DFT results

We ran r2SCAN+rVV10 on MgAlBO4 [Pnma] and found that its D_calc is 3.49 g/cm3, its signed distance to the hull of all other phases (positive above) is -12 meV atom⁻¹ and its atomization energy per atom is 6.38 eV atom⁻¹. In the lab, it shows a density of 3.48 g/cm³ (sinhalite, single crystal).

We ran a search for surface states (r2SCAN) on Cd2Sb2O7 [Fd-3m] (remark: may differ on a face or cut of like energy) and found that its theoretical energy depth to which empty surface states extend into the bandgap is 0.17 eV, its theoretical extent of occupied surface states into the band gap is 0.92 eV and its theoretical energy range of the band gap covered by surface states is 1.09 eV.

When In2TeSe4 [I4/m] is calculated with r2SCAN meta-GGA, the high-frequency dielectric constant ε∞ (r2SCAN) is 9.05.

When beryllium at an interstitial site in ordered Ga0.75Al0.25P [I-42m] is calculated with r2SCAN, against HSE06's band edges, the donor depth below Ec is 0.15 eV, the defect acceptor level above the valence band edge is 2.13 eV and the depth of the defect's deepest level from the nearer band edge is 0.90 eV.